With PBEsol+U, we obtain for rhombohedral BiFeO3 (R3c) (at 4.5 GPa) a net spin moment of 0.00 Bohr magnetons per atom. Experimentally, BiFeO3 (perovskite) has a saturation moment per atom of 0.01 μB (in a saturating field, 5 K, weak ferromagnetism of canted antiferromagnet, epitaxial film, SQUID magnetometry).
Calculations on rhombohedral ordered Hf0.2Zr0.8O2 (R-3m) (at 20 GPa) with MACE-MPA-0 (machine-learned potential) yield a volume per atom of 10.5 Å³ per atom.